Fe2MoO4 (I41/a) by r²SCAN+U → volume 11.6 Å³ per atom
Ca6Rh (R-3) by r²SCAN+rVV10 → volume 37.5 Å³ per atom